{"formula": "intermetallic V3W", "sg": "P4/mmm, No. 123", "xc": "HSE", "density of states within about 0.4 eV of the Fermi energy [states/eV per atom]": 1.077}
{"formula": "gold aluminum sulfide (AuAlS2)", "sg": "P2/c, No. 13", "case": "(1 1 0)-oriented surface, 9.4 Å slab", "xc": "HSE", "calculated energy gap [eV]": 1.73}
{"formula": "intermetallic GdFe5", "sg": "P6/mmm, No. 191", "xc": "HSEsol", "density of states within about 0.4 eV of the Fermi energy [states/eV per atom]": 0.470, "degree of spin polarisation around EF [%]": -54.21, "largest on-site spin moment [Bohr magnetons]": 7.574}
{"formula": "TiGeO4", "sg": "I41/a", "xc": "HSE", "atomic volume [Å³/atom]": 9.4}
{"formula": "orthorhombic magnesium germanium nitride", "sg": "Pna2_1, No. 33", "case": "In_Ge, 1 in every 8 substituted", "xc": "r²SCAN+D3(BJ)", "net μ_spin per cell [Bohr magnetons]": 0.927, "largest on-site spin moment [Bohr magnetons]": 0.207}
{"formula": "hafnium tantalum niobium carbide (HfTa2Nb2C5)", "sg": "C2/m, No. 12", "case": "C_i×, pure-element reservoirs, 30-atom supercell", "xc": "GGA-PBEsol", "E_f [eV]": 4.82}
{"formula": "nickel bismuth selenide (NiBiSe)", "sg": "P2_13, No. 198", "xc": "HSE", "density of states within about 0.4 eV of the Fermi energy [states/eV per atom]": 0.381}
{"formula": "Hf3Ir3GaGe2", "sg": "P-62m", "case": "(10-10) surface, 22.5 Å film", "xc": "HSEsol", "remark": "doubtful: it includes the strain energy of another functional's geometry", "E_surf [J/m^2]": 2.96}
{"formula": "yttrium titanium fluoride (YTiF6)", "sg": "Fm-3m, No. 225", "case": "(0 0 1)-oriented surface, 12.4 Å slab", "xc": "r²SCAN", "average nearest-neighbour interatomic distance [angstrom]": 1.976, "distance between the top and bottom atomic planes of the slab [angstrom]": 12.09, "shortest interatomic contact [angstrom]": 1.786}
{"formula": "post-perovskite calcium ruthenium trioxide", "case": "Pt_Ru, 1 in every 6 substituted", "xc": "vdW-DF2", "density of states within about 0.4 eV of the Fermi energy [states/eV per atom]": 0.724}
{"formula": "cesium hexafluoroplatinate(IV) (Cs2PtF6)", "sg": "P-3m1, No. 164", "xc": "DFT-LDA", "atomic volume [Å³/atom]": 16.7}
{"formula": "YScInAl", "sg": "F-43m", "case": "(110) surface, 5.0 Å film", "xc": "HSE", "remark": "doubtful: it includes the strain energy of another functional's geometry", "E_surf [J/m^2]": 1.05}
{"formula": "ScRh4Ga3", "sg": "R-3m", "case": "(10-10) surface, 6.2 Å film", "xc": "HSE", "density of states within about 0.2 eV of the Fermi energy [states/eV per atom]": 0.376}
{"formula": "intermetallic Co5Ga6", "sg": "Immm, No. 71", "case": "(0 0 1)-oriented surface, 12.0 Å slab", "xc": "GGA-PBEsol", "E_surf [J/m^2]": 1.63}
{"formula": "intermetallic La2Pd", "sg": "R-3m, No. 166", "xc": "DFT-LDA", "density of states within about 0.4 eV of the Fermi energy [states/eV per atom]": 1.213}
{"formula": "dinickel germanide (Ni2Ge)", "sg": "P6_3/mmc, No. 194", "case": "Mn_Ge, 1 in every 12 substituted", "xc": "GGA-PBEsol", "substitution energy E_sub [eV]": 1.12}
{"formula": "1T-silicon ditelluride", "sg": "P-3m1, No. 164", "case": "Se_Si, x_Se = 25%", "xc": "r²SCAN+D3(BJ)", "lattice constant a [angstrom]": 3.829, "lattice constant c [angstrom]": 6.694, "average distance from the dopant site to its 6 nearest neighbors [angstrom]": 2.842, "lattice volume change on a per-atom basis [%]": 1.988}
{"formula": "hafnium tungsten silicide (HfWSi)", "sg": "Pnma, No. 62", "case": "Al_Si, 1 in every 8 substituted", "xc": "HSE", "density of states within about 0.4 eV of the Fermi energy [states/eV per atom]": 0.281}
{"formula": "InGa3P2As2", "sg": "P3m1", "case": "neutral Ga-on-In antisite, 32-atom cell, from the pure elements", "xc": "PET-OMat-S (machine-learned potential)", "E_f [eV]": -0.38}
{"formula": "strontium copper germanide (SrCuGe)", "sg": "P4/nmm, No. 129", "case": "Ge_i×, supercell size: 24 atoms", "xc": "HSE", "density of states within about 0.4 eV of the Fermi energy [states/eV per atom]": 0.318}
{"formula": "strontium magnesium oxide (SrMg2O3)", "sg": "Immm, No. 71", "case": "(0 1 0)-oriented surface, 8.3 Å slab", "xc": "HSE", "calculated energy gap [eV]": 4.00}
{"formula": "ω-titanium", "case": "Re_Ti (11-fold site), 1 in every 36 substituted", "xc": "r²SCAN", "lattice constant a [angstrom]": 4.555, "lattice constant c [angstrom]": 2.840, "average distance from the dopant site to its 11 nearest neighbors [angstrom]": 2.850, "lattice volume change on a per-atom basis [%]": -0.025}
{"formula": "BeCN2", "sg": "I-4m2", "xc": "HISS", "calculated direct band gap [eV]": 6.245}
{"formula": "intermetallic VW3Cr4", "sg": "P4/mmm, No. 123", "xc": "HSEsol", "density of states within about 0.2 eV of the Fermi energy [states/eV per atom]": 0.470}
{"formula": "intermetallic VPd3", "sg": "Pm-3m, No. 221", "case": "Fe_V, 1 in every 8 substituted", "xc": "DFT-LDA", "remark": "doubtful", "net μ_spin per cell [Bohr magnetons]": 12.23}
{"formula": "C4Hf4NZr", "sg": "R3m, No. 160", "case": "Hf_Zr×, pure-element reservoirs, 40-atom supercell", "xc": "HSE", "remark": "doubtful: it includes the strain energy of another functional's geometry", "E_f [eV]": -0.03}
{"formula": "Ru", "sg": "R-3m", "case": "(11-20) surface, 6.7 Å film", "xc": "WC", "remark": "doubtful: it includes the strain energy of another functional's geometry", "E_surf [J/m^2]": 3.57}
{"formula": "ordered Cd0.375Hg0.25Zn0.375S", "sg": "P3m1, No. 156", "xc": "WC", "calculated maximum gap around the Fermi energy [eV]": 0.710, "calculated energy of the lowest unoccupied state relative to the highest occupied state [eV]": 0.710}
{"formula": "yttrium nickel antimonide (YNi2Sb2)", "sg": "P4/nmm, No. 129", "xc": "MACE-MPA-0 (machine-learned potential)", "remark": "without LO-TO splitting", "highest phonon wavenumber at q = 0 (without LO–TO splitting) [cm-1]": 235}
{"formula": "luzonite (AsCu3S4)", "case": "In_Cu (site 1 of 2), 1 in every 12 substituted", "xc": "PET-MAD-S 1.6 (machine-learned potential)", "substitution energy E_sub [eV]": -0.03}
{"formula": "vanadium selenide (V5Se4)", "sg": "I4/m, No. 87", "case": "(1 0 1)-oriented surface, 9.2 Å slab", "xc": "r²SCAN+SOC", "remark": "doubtful: the cells may differ in a second way, such as a distortion that only some of them made, so their differences needn't come from the stated change", "density of states within about 0.2 eV of the Fermi energy [states/eV per atom]": 0.675}
{"formula": "intermetallic MgIn2Ga9", "sg": "P4/mmm, No. 123", "case": "Ge_In, 1 in every 8 substituted", "xc": "GGA-PBEsol", "lattice constant a [angstrom]": 4.074, "lattice constant c [angstrom]": 13.75, "average distance from the dopant site to its 12 nearest neighbors [angstrom]": 2.994, "lattice volume change on a per-atom basis [%]": -0.495}